First-principles data

compound, symmetry, case, functional, computed VBM–CBM gap [eV], measured
rock-salt barium oxide, -, -, r2SCAN meta-GGA, 2.38, "band gap 3.98 eV (NaCl structure, 2 K, direct, at X)"
ordered Hg0.75Cd0.25Se, "R3m, No. 160", in the unit cell of Hg3ZnSe4, r2SCAN meta-GGA, 0.00, -